First-principles data

Within DFT-r2SCAN, Dy3SnC in Pm-3m, #221 is found to have a colour CIELAB (L*) of 74, a colour CIELAB (a*) of 1, a colour CIELAB (b*) of 9 and a colour CIELAB (C*) of 9.
ScHf2Ga2 in P4/mbm, #127 was studied in DFT-r2SCAN, where its electrons per atom (filled shells, Sc 3d) equals 1.7, its band centre from the Fermi level (filled shells, Sc 3d) equals -1.28 eV, its electrons per atom (filled shells, Hf 5d) equals 3.0, its band centre from the Fermi level (filled shells, Hf 5d) equals -1.68 eV, its electrons per atom (filled shells, Ga 4s) equals 1.1 and its band centre from the Fermi level (filled shells, Ga 4s) equals -6.79 eV.
Within r²SCAN+rVV10, C30H32N6NiO4P2S4 in P-1, #2 is found to have an elastic constant (C44) of 7.7 GPa, an elastic constant (C55) of 5.5 GPa, an elastic constant (C66) of 1.4 GPa, an elastic constant (C14) of -2.5 GPa, an elastic constant (C15) of 3.1 GPa and an elastic constant (C16) of -0.1 GPa.
Within r²SCAN+U, Sr2MnMoO6 in I4/m, #87 is found to have a gap slope with pressure of 12.7 meV/GPa, a theoretical gap slope with log volume of -1.96 eV, a theoretical least direct gap slope with log volume of -3.98 eV, a log moment slope with log volume of 0.30 and a hydrostatic bulk modulus of 155 GPa.
Within r²SCAN+rVV10 shifted to the HSE06 gap, PSe in P21/c, #14 is found to have an onset of direct absorption at 1 per μm of 3.01 eV, a theoretical onset above band gap of 0.10 eV, an onset of direct absorption at 10 per μm of 3.19 eV, a direct absorption at 589 nm of 0.00 per μm and an efficiency of an ideal solar cell 0.5 μm thick by direct absorption of 4.5 %.
Within r²SCAN+U, RbK2CeBr6 in P21/c is found to have a site moments (Ce) of 1.01 μB.
Ca3C3S in Cm was studied in DFT-r2SCAN, where its formation energy equals -0.78 eV per atom.
FeTa4Se4 in Pbam, #55 was studied in r²SCAN+rVV10, where its nearest neighbours (Fe–Fe) equals 2.33 Å, its nearest neighbours (Fe–Ta) equals 2.58 Å and its nearest neighbours (Ta–Se) equals 2.64 Å.